We ran r2SCAN meta-GGA on C2SbY3 (space group No. 194) and found that its L* is 74, its redness (a*) is -3, its b* value is 10 and its C* value in CIELAB color space is 10.
We ran r2SCAN meta-GGA on the lead telluride Pb8Te (space group No. 139) and found that its L* is 86, its redness (a*) is 2, its b* value is -2 and its C* value in CIELAB color space is 3.
We ran r2SCAN meta-GGA on the Mg-Ir-Pd-In compound Mg3Ir2PdIn3 (space group No. 189) and found that its L* is 79, its redness (a*) is 3, its b* value is 7 and its C* value in CIELAB color space is 8.
When the Ag-Ga compound AgGa7 (space group No. 225) is calculated with r2SCAN meta-GGA, the L* is 97, the redness (a*) is 0.00, the b* value is 0.00 and the C* value in CIELAB color space is 0.00.
We ran r2SCAN meta-GGA on the Rh-Pd-Sn compound Rh2PdSn (space group No. 123) and found that its L* is 82, its redness (a*) is 1, its b* value is 5 and its C* value in CIELAB color space is 5.
When Pd3In2Bi2 (space group R-3m) is calculated with r2SCAN+rVV10, the L* is 79, the redness (a*) is 0.00, the b* value is 6 and the C* value in CIELAB color space is 6.
We ran r2SCAN meta-GGA on the Nb-Pd-Au compound NbPd6Au (space group No. 123) and found that its L* is 85, its redness (a*) is -1, its b* value is 3 and its C* value in CIELAB color space is 3.
We ran r2SCAN meta-GGA on B2Hf2Ru5Sb (space group No. 127) and found that its L* is 75, its redness (a*) is 0.00, its b* value is -2 and its C* value in CIELAB color space is 2.
We ran r2SCAN meta-GGA on the Zr-Ta-Ru compound ZrTaRu2 (space group No. 123) and found that its L* is 76, its redness (a*) is -1, its b* value is -2 and its C* value in CIELAB color space is 3.
We ran r2SCAN meta-GGA on TaNi12Ge3 (space group P4/mmm) and found that its L* is 82, its redness (a*) is 4, its b* value is 6 and its C* value in CIELAB color space is 7.
We ran r2SCAN meta-GGA on the W-Ni-Ir compound W5NiIr4 (space group No. 123) and found that its L* is 81, its redness (a*) is 0.00, its b* value is 0.00 and its C* value in CIELAB color space is 0.00.
We ran r2SCAN+rVV10 on CaLa2As2 (space group P4/mbm) and found that its L* is 64, its redness (a*) is 0.00, its b* value is -3 and its C* value in CIELAB color space is 3.
When the Zr-Ta-Mo compound Zr2TaMo3 (space group No. 166) is calculated with r2SCAN meta-GGA, the L* is 84, the redness (a*) is -2, the b* value is 2 and the C* value in CIELAB color space is 3.
We ran r2SCAN meta-GGA on the La-Zn-Al compound La3Zn8Al3 (space group No. 71) and found that its L* is 83, its redness (a*) is -1, its b* value is 1 and its C* value in CIELAB color space is 2.
When the palladium copper germanide Pd2Cu6Ge (space group No. 12) is calculated with r2SCAN meta-GGA, the L* is 82, the redness (a*) is 2, the b* value is 3 and the C* value in CIELAB color space is 3.
We ran r2SCAN meta-GGA on the Ca-Mg-Ga compound CaMg6Ga2 (space group No. 123) and found that its L* is 89, its redness (a*) is 1, its b* value is 0.00 and its C* value in CIELAB color space is 1.
We ran r2SCAN meta-GGA on the Ba-Cu-Zn compound BaCu2Zn9 (space group No. 141) and found that its L* is 87, its redness (a*) is -1, its b* value is 2 and its C* value in CIELAB color space is 2.
We ran r2SCAN meta-GGA on the Er-Ni-Ga compound ErNiGa (space group No. 62) and found that its L* is 78, its redness (a*) is 1, its b* value is 7 and its C* value in CIELAB color space is 7.
We ran r2SCAN meta-GGA on the Sc-Zn-Ga compound Sc2ZnGa8 (space group No. 123) and found that its L* is 87, its redness (a*) is 0.00, its b* value is 0.00 and its C* value in CIELAB color space is 0.00.
We ran r2SCAN meta-GGA on the Ba-Sr-Pt-Sn compound BaSrPt2Sn4 (space group No. 38) and found that its L* is 72, its redness (a*) is 0.00, its b* value is -1 and its C* value in CIELAB color space is 1.
When the Au-In-Sn compound Au14InSn (space group No. 123) is calculated with r2SCAN meta-GGA, the L* is 85, the redness (a*) is 4, the b* value is 11 and the C* value in CIELAB color space is 12.
We ran r2SCAN meta-GGA on the Ba-Cu-Sn compound Ba3Cu2Sn7 (space group No. 65) and found that its L* is 81, its redness (a*) is 0.00, its b* value is 6 and its C* value in CIELAB color space is 6.
We ran r2SCAN meta-GGA on Pd4CuZn3 (space group I4/mmm) and found that its L* is 80, its redness (a*) is 3, its b* value is 4 and its C* value in CIELAB color space is 5.
When the Mg-Ag-Sn compound MgAg3Sn2 (space group No. 63) is calculated with r2SCAN meta-GGA, the L* is 89, the redness (a*) is -1, the b* value is 2 and the C* value in CIELAB color space is 2.
When the La-Pt-Al compound La2Pt9Al16 (space group No. 71) is calculated with r2SCAN meta-GGA, the L* is 76, the redness (a*) is 2, the b* value is 6 and the C* value in CIELAB color space is 6.
When PdPt9In2 (space group P4/mmm) is calculated with r2SCAN meta-GGA, the L* is 85, the redness (a*) is -1, the b* value is 6 and the C* value in CIELAB color space is 6.
We ran r2SCAN+rVV10 on the lanthanum selenide LaSe3 (space group No. 63) and found that its L* is 83, its redness (a*) is -4, its b* value is 26 and its C* value in CIELAB color space is 26.
When the La-Au-Zn-Al compound La2Au3Zn4Al (space group No. 115) is calculated with r2SCAN meta-GGA, the L* is 80, the redness (a*) is 1, the b* value is 7 and the C* value in CIELAB color space is 7.
We ran r2SCAN meta-GGA on the scandium hafnium nickel antimonide ScHfNi2Sb2 (space group No. 122) and found that its L* is 72, its redness (a*) is -2, its b* value is -1 and its C* value in CIELAB color space is 3.
We ran r2SCAN meta-GGA on Cu6AuSi2 (space group C2/m) and found that its L* is 78, its redness (a*) is 1, its b* value is 0.00 and its C* value in CIELAB color space is 1.
We ran r2SCAN meta-GGA on Ca2Ni4As3P (space group P-4m2) and found that its L* is 73, its redness (a*) is 4, its b* value is 16 and its C* value in CIELAB color space is 16.
We ran r2SCAN meta-GGA on the Y-Ir-Ga compound Y3IrGa3 (space group No. 12) and found that its L* is 73, its redness (a*) is -1, its b* value is 3 and its C* value in CIELAB color space is 3.